compound; system; method; remark; result
the reaction O3* → O2* + O* on Ru(0001) precovered with 1.9 (MeCp) per nm²; 1.59 nm² cell; optB88-vdW//rev-vdW-DF2; "the same calculation in rev-vdW-DF2 missed its lab check on clean surfaces' barriers; no saddle, as the path falls straight to the products; a reactant or product has no intact minimum"; energy of the proposed path's top relative to the gas-phase reactant -3.91 eV
single oxygen vacancy near the interface between (100)-oriented orthorhombic HfO2 and the amorphous SiO2 beneath it; 0.3 Å from interface 1 on the o-HfO2 side, site with 2 Hf and 1 Si neighbours; DFT (r2SCAN); "one site in one model; the same calculation in HSE06 missed its lab check"; "transition level above valence band of orthorhombic HfO2 (+2/0) 2.94 eV; transition level above valence band of orthorhombic HfO2 (0/-1) 4.18 eV; transition level above valence band of orthorhombic HfO2 (-1/-2) 4.34 eV"
Pmc2₁ MgZnO2 with an Al-for-Zn substitution level of 3.12% (6.6×10²⁰ cm⁻³); chemically ordered alloy, periodic neutral impurities, r2SCAN lattice of the undoped host, spin-orbit coupling neglected; DFT (r2SCAN); the same calculation in HSE06 missed its lab check; "calculated change in the band gap (undoped host with as many electrons in jellium) -0.014 eV; rise of the absorption edge (undoped host with as many electrons in jellium) 0.747 eV; optical effective mass (undoped host with as many electrons in jellium) 0.438 m_e; unscreened plasma energy (undoped host with as many electrons in jellium) 1.44 eV"
RuAl(110) with 1.0 F per nm² on its terrace; etch step *RuF3 + *F → RuF4(g) (the Ru is an adatom, and takes F from the terrace), 1.00 nm² cell; r2SCAN+rVV10; r2SCAN+rVV10's magnetism here may be an artefact; "Bader charge of the reacting Al atom at the transition state 1.82 e; Bader charge of the reacting F atom at the transition state -0.68 e"